1. triclinic Pb<sub>5</sub>Sn<sub>3</sub>O<sub>12</sub> in P1, +1% biaxial strain in the (001) plane: r2SCAN lowest optical-branch frequency at the BZ center (negative for an imaginary mode) 42.81 1/cm
2. tetragonal Al<sub>4</sub>ScAs<sub>5</sub> in I-4: GFN1-xTB (tight binding) lowest optical-branch frequency at the BZ center (negative for an imaginary mode) 39.18 1/cm
3. InGa6Sb7 in I-4m2: r2SCAN lowest optical-branch frequency at the BZ center (negative for an imaginary mode) 34.18 1/cm, average κ<sub>L</sub> at 300 K 16.77 W/mK, lattice contribution to the thermal conductivity normal to the c axis at 300 K 19.53 W/mK, isotropic average of the lattice thermal conductivity tensor at 300 K in the absence of isotopic disorder 17.01 W/mK
4. CdMg4S4Se in I-4m2, -3% biaxial strain in the (110) plane: r2SCAN lowest optical-branch frequency at the BZ center (negative for an imaginary mode) 52.19 1/cm, mean clamped-ion dielectric constant 4.183, long-wavelength refractive index n<sub>∞</sub> averaged over polarisation directions 2.045
5. monoclinic AlNaSe<sub>2</sub> in C2, +2.4% uniaxial strain along [010]: PBEsol lowest optical-branch frequency at the BZ center (negative for an imaginary mode) 48.02 1/cm, mean clamped-ion dielectric constant 2.997, long-wavelength refractive index n<sub>∞</sub> averaged over polarisation directions 1.731
6. tetragonal SnPtPd<sub>2</sub> in P4/mmm, -3% biaxial strain in the (001) plane: HSE06 lowest optical-branch frequency at the BZ center (negative for an imaginary mode) 83.96 1/cm
7. tetragonal K<sub>4</sub>Sr<sub>4</sub>AsPBi<sub>2</sub> in I4mm: MACE-MPA-0+D3(BJ) (machine-learned potential) lowest optical-branch frequency at the BZ center (negative for an imaginary mode) 23.10 1/cm
8. Mg6Ga2N in Fm-3m: PBEsol lowest optical-branch frequency at the BZ center (negative for an imaginary mode) 79.39 1/cm, dimensionless electron–phonon coupling λ<sub>el</sub>-ph 0.438, electron mean free path at 300 K 8.320 nm
9. tetragonal Al<sub>2</sub>GaAs<sub>2</sub>Sb in I-4m2, +1.5% uniaxial strain along [100]: r2SCAN lowest optical-branch frequency at the BZ center (negative for an imaginary mode) 72.22 1/cm, average κ<sub>L</sub> at 300 K 35.20 W/mK, lattice contribution to the thermal conductivity normal to the c axis at 300 K 38.73 W/mK, isotropic average of the lattice thermal conductivity tensor at 300 K in the absence of isotopic disorder 35.95 W/mK
10. tetragonal YbCs<sub>2</sub>Cl<sub>4</sub> in I4/mmm, +0.75% biaxial strain in the (001) plane: HSE06 lowest optical-branch frequency at the BZ center (negative for an imaginary mode) 29.41 1/cm
11. tetragonal LiKTe in P4/nmm: PBEsol lowest optical-branch frequency at the BZ center (negative for an imaginary mode) 68.41 1/cm, average κ<sub>L</sub> at 300 K 2.291 W/mK, lattice contribution to the thermal conductivity normal to the c axis at 300 K 2.745 W/mK, phonon thermal conductivity along the c-axis at 300 K 1.382 W/mK, isotropic average of the lattice thermal conductivity tensor at 300 K in the absence of isotopic disorder 2.383 W/mK
12. rhombohedral ordered Cd<sub>0.75</sub>Zn<sub>0.25</sub>Se in R3m: PBEsol lowest optical-branch frequency at the BZ center (negative for an imaginary mode) 28.20 1/cm